DFT results

bare GaAs(110), surface As atom (bonded to 3 Ga, and to Hf of the adsorbate; 0.3 Å below the adsorbate-free surface's top heavy atom) beside the adsorbed product of the step HfCl4 → HfCl3* + Cl*, coverage 0.74 per nm² by HSE06 ΔSCF on r²SCAN+rVV10 geometries (remark: its lab check passed, but had no case like this; the product may have lower forms) => As 3d5/2 chemical shift referenced to the substrate's own As 3d5/2 line 0.25 eV